DFT results

PBEsol predicts that a (10-10) slab of Re₂N (rhenium nitride) in No. 194 (9.8 Å thick) has a surface energy of 3.06 J/m².

PET-OMat-S (machine-learned potential) gives a (11-20) slab of Sr₂PtAgAs₂ (strontium platinum silver arsenide) in No. 187 (6.5 Å thick) a surface energy of 0.77 J/m².

r2SCAN predicts that a (100) slab of LaNi₂Ge₂ (lanthanum nickel germanide) in No. 139 (8.3 Å thick) (remark: doubtful: it includes the strain energy of another functional's geometry) has a surface energy of 1.33 J/m².

EAM (force field) gives a (010) slab of WMo₂ intermetallic in No. 69 (4.4 Å thick) a surface energy of 2.30 J/m².

RPBE gives the (001) surface of WMo6 in C2/m (15.7 Å film) (remark: doubtful: it includes the strain energy of another functional's geometry) a surface energy of 3.05 J/m².

rigid-ion Morse (force field) predicts that the (10-10) surface of MgZnO2 in R-3m (5.3 Å film) has a surface energy of 2.15 J/m².

PBEsol predicts that a (010) slab of InGaAlP₃ (indium gallium aluminum phosphide) in No. 8 (7.9 Å thick) has a surface energy of 0.82 J/m².

PBE gives a (11-20) slab of NiLiOS in No. 156 (7.5 Å thick) (remark: doubtful: it includes the strain energy of another functional's geometry) a surface energy of 0.89 J/m².

In the lab, TiC (Fm-3m) shows a mean surface energy of 1.19 J/m² (polycrystal). r2SCAN predicts that a (001) slab of cubic TiC (8.6 Å thick) has a surface energy of 1.82 J/m².

RPBE gives a (110) slab of IrNiSi₂ (iridium nickel silicide) in No. 25 (6.7 Å thick) (remark: doubtful: it includes the strain energy of another functional's geometry) a surface energy of 1.06 J/m².

revPBE+D3(BJ) gives the (111) surface of pyrite-type MgTe2 in Pa-3 (12.3 Å film) (remark: doubtful: it includes the strain energy of another functional's geometry) a surface energy of 1.08 J/m².

r2SCAN predicts that a (001) slab of C54 TiSi₂ (8.5 Å thick) has a surface energy of 2.03 J/m².

PET-OMat-S (machine-learned potential) gives a (010) slab of Ta₄WC₅ (tantalum tungsten carbide) in No. 71 (8.8 Å thick) a surface energy of 1.02 J/m².

PBEsol predicts that the (11-20) surface of Ru2Ni in P-3m1 (6.6 Å film) has a surface energy of 2.91 J/m².

SevenNet-0 (machine-learned potential) gives a (110) slab of LaAlGe (lanthanum aluminum germanide) in No. 109 (7.6 Å thick) a surface energy of 0.77 J/m².

Measurements on Sn (phase not stated) find a mean surface energy of 0.685 J/m² (at high temperature, zero creep). PET-OMat-S (machine-learned potential) predicts that the (110) surface of Sn in Fm-3m (6.8 Å film) has a surface energy of 0.20 J/m².

MACE-MPA-0 (machine-learned potential) predicts that a (010) slab of Ni₂GeSi in No. 11 (6.7 Å thick) has a surface energy of 1.57 J/m².

PBE predicts that a (10-10) slab of Sc₂VN₃ (scandium vanadium nitride) in No. 164 (7.9 Å thick) (remark: doubtful: it includes the strain energy of another functional's geometry) has a surface energy of 2.36 J/m².

r2SCAN gives a (11-20) slab of YAlO₃ (yttrium aluminum oxide) in No. 167 (10.6 Å thick) a surface energy of 1.52 J/m².

PBE+D3(BJ) predicts that a (100) slab of SnSiO₄ in No. 113 (9.1 Å thick) (remark: doubtful: it includes the strain energy of another functional's geometry) has a surface energy of 1.14 J/m².

LDA gives a (10-10) slab of Nb₂N₃ (niobium nitride) in No. 164 (5.2 Å thick) (remark: doubtful: it includes the strain energy of another functional's geometry) a surface energy of 2.52 J/m².

r2SCAN gives a (111) slab of NiSi₂ (nickel silicide) in No. 225 (12.4 Å thick) a surface energy of 1.12 J/m².

Stillinger-Weber (force field) predicts that a (11-20) slab of CdHg₄S₅ (cadmium mercury sulfide) in No. 160 (8.3 Å thick) has a surface energy of 0.71 J/m².

PBEsol predicts that a (110) slab of rock-salt CsCl (9.7 Å thick) has a surface energy of 0.20 J/m².

PBE predicts that a (110) slab of WMoN (tungsten molybdenum nitride) in No. 74 (4.5 Å thick) has a surface energy of 2.66 J/m².

PBE gives the (11-20) surface of PbSnSeTe in R3m (8.8 Å film) (remark: doubtful: it includes the strain energy of another functional's geometry) a surface energy of 0.20 J/m².

rev-vdW-DF2 gives a (100) slab of HfO₂ (hafnium oxide) in No. 137 (3.6 Å thick) (remark: doubtful: it includes the strain energy of another functional's geometry) a surface energy of 1.20 J/m².

PBEsol predicts that a (010) slab of GeSi₂N₄ in No. 11 (4.4 Å thick) (remark: doubtful: it includes the strain energy of another functional's geometry) has a surface energy of 2.80 J/m².

PET-MAD-S 1.6 (machine-learned potential) predicts that the (010) surface of MgCd3S2Se2 in Cm (6.3 Å film) has a surface energy of 0.49 J/m².

rev-vdW-DF2 gives the (100) surface of YSc4N5 in C2/m (14.1 Å film) (remark: doubtful: it includes the strain energy of another functional's geometry) a surface energy of 3.12 J/m².

In the lab, ZrO2 (monoclinic, P21/c) shows a mean surface energy of 1.9 J/m² (surface enthalpy, derived from experimental data). r2SCAN+rVV10 gives the (100) surface of ZrO2 in Pca21 (7.9 Å film) (remark: doubtful: the cells may differ in a second way, such as a distortion that only some of them made, so their differences needn't come from the stated change) a surface energy of 1.66 J/m².

LDA predicts that a (0001) slab of V₂Mn intermetallic in No. 164 (5.2 Å thick) (remark: doubtful: it includes the strain energy of another functional's geometry) has a surface energy of 3.30 J/m².